Calculated properties

We ran r2SCAN on r2SCAN+rVV10 geometries on a surface Zn atom (bonded to 3 O, and to O of the adsorbate; 1.6 Å below the adsorbate-free surface's top heavy atom) beside intact adsorbed iPrOH on bare, unpassivated amorphous InGaZnO4 (at a coverage of 0.86/nm²) (remark: one small patch, and a learned potential made the glass) and found that its initial-state Bader charge of Zn (no core hole) is 1.31 e and its Zn Bader charge (core-hole state, incl. hole charge) is 1.91 e. We ran r2SCAN on r2SCAN+rVV10 geometries on a surface Zn atom (bonded to 3 O, and to Cl of the adsorbate; 1.3 Å below the adsorbate-free surface's top heavy atom; one of 2 alike) beside the adsorbed product of the step O-H* + HfCl4 → O-HfCl3* + HCl on hydroxyl-terminated wurtzite ZnO(0001) with bridging OH at a surface density of 5.6 nm⁻² (at a coverage of 0.92/nm²) (remark: the slab has an unscreened polarization field; the product may have lower forms) and found that its initial-state Bader charge of Zn (no core hole) is 1.25 e, its Zn Bader charge (core-hole state, incl. hole charge) is 1.83 e and its initial-state ΔBE(Zn 2p3/2) range across like atoms (max − min) is 0.15 eV. When one Zn atom on free-standing monolayer 1H-MoS2 with O in place of one S of the upper face (where it lands from below) is calculated with r2SCAN+rVV10, the Bader charge of Zn is 0.10 e, the Hirshfeld magnetic moment of Zn is 0.00 μ_B, the net spin moment is 0 μ_B and the d_min(Zn–S) is 3.20 angstrom.